{"compound": "tetragonal CuPd4Sr2Si3", "space_group": "P-4m2", "method": "r2SCAN", "near-Fermi-level density of states (DOS, window half-width ≈ 0.4 eV) [states/eV per atom]": 0.488}
{"compound": "Zr6N", "space_group": "C2/m", "system": "P substituting for N, 1 in 4", "method": "PBEsol", "energy of substitution [eV]": 2.2}
{"compound": "(100)-oriented tetragonal CoTaZrSi2 surface", "space_group": "I-4m2", "system": "5.7 Å thin film", "method": "HSE06", "computed energy band gap [eV]": 0.0}
{"compound": "Cd3ZnSSe3", "space_group": "Amm2", "system": "neutral Se vacancy (next to 3 Cd and 1 Zn), 32-atom cell, from the pure elements", "method": "PBEsol", "E_form [eV]": 2.6}
{"compound": "Cs3NbO8", "space_group": "I-42m", "system": "neutral O vacancy (site 1 of 2), 24-atom cell", "method": "PBEsol", "computed largest energy gap near the Fermi level [eV]": 2.765, "computed E_LUMO − E_HOMO [eV]": 2.765}
{"compound": "beta1-UK2F6", "method": "PBEsol", "magnetic moment per atom [μ_B/atom]": 0.2}
{"compound": "(100)-oriented tetragonal BiCdBaF surface", "space_group": "P4/nmm", "system": "9.3 Å thin film", "method": "r2SCAN+D3(BJ)", "ionization energy [eV]": 3.0}
{"compound": "monoclinic AuAgLa6O12", "space_group": "C2/m", "method": "SevenNet-0 (machine-learned potential)", "average volume per atom [Å3/atom]": 16}